Computed values

fluorinated monoclinic HfO2(-111), with 18.3 F per nm², after adding 6.1 HF per nm², one impact of a neutral 25 eV Ar atom, θ = 0° from the surface normal, impact parameter b = 1.12 Å (H, depth 2.2 Å) and 0.58 Å (O, depth 2.9 Å), T<sub>slab</sub> = 0 K, depth = 0 at the topmost host atom, negative above by r²SCAN molecular dynamics (remark: one trajectory, not a mean) => distance from the impinging particle to its closest neighbor after 36.7 fs of simulation time 2.06 Å, distance from the impinging particle to its closest neighbor after 42.7 fs of simulation time 1.65 Å, distance from the impinging particle to its closest neighbor after 48.3 fs of simulation time 1.72 Å, distance from the impinging particle to its closest neighbor after 81.4 fs of simulation time 2.27 Å, distance from the impinging particle to its closest neighbor after 158.7 fs of simulation time 2.40 Å, distance from the impinging particle to its closest neighbor after 224.4 fs of simulation time 2.73 Å
initially bare Si(100), with buckled dimers (p(2×2)), after adding 13.5 F per nm², one impact of a neutral 50 eV Ar atom, incident at 30° from the normal, on a line that passes 1.53 Å from F 1.0 Å above the top and 1.74 Å from F 0.9 Å above the top, slab at 0 K, depths below the host's highest atom, negative above it by r²SCAN molecular dynamics (remark: one trajectory, not a mean) => distance from the impinging particle to its closest neighbor after 453.1 fs of simulation time 3.61 Å
amorphous SiO<sub>2</sub> bearing F, in a rearranged configuration, one impact of a neutral 25 eV Ar atom, at normal incidence onto a 0 K slab, aimed 0.1 Å from the highest Si, flight line 0.89 Å from F (0.8 Å above the top) and 0.10 Å from Si (0.4 Å below the top), depth below the top host atom, heights above it negative by r²SCAN molecular dynamics (remark: one trajectory, not a mean; a learned potential made the glass) => distance from the impinging particle to its closest neighbor after 42.8 fs of simulation time 1.96 Å, distance from the impinging particle to its closest neighbor after 62.5 fs of simulation time 2.69 Å, distance from the impinging particle to its closest neighbor after 80.1 fs of simulation time 3.32 Å, distance from the impinging particle to its closest neighbor after 97.7 fs of simulation time 3.84 Å
bare non-crystalline Al<sub>2</sub>O<sub>3</sub>, one impact of a neutral 15 eV Ar atom, θ = 0° from the surface normal, impact parameter b = 0.79 Å (O, depth 0.6 Å) and 0.88 Å (Al, depth 1.2 Å), T<sub>slab</sub> = 0 K, depth = 0 at the topmost host atom, negative above by r²SCAN molecular dynamics (remark: one trajectory, not a mean; a learned potential made the glass) => distance from the impinging particle to its closest neighbor after 1.3 fs of simulation time 3.38 Å, distance from the impinging particle to its closest neighbor after 8.9 fs of simulation time 2.75 Å, distance from the impinging particle to its closest neighbor after 16.7 fs of simulation time 2.17 Å, distance from the impinging particle to its closest neighbor after 25.4 fs of simulation time 1.86 Å, distance from the impinging particle to its closest neighbor after 34.2 fs of simulation time 1.76 Å, distance from the impinging particle to its closest neighbor after 46.5 fs of simulation time 2.12 Å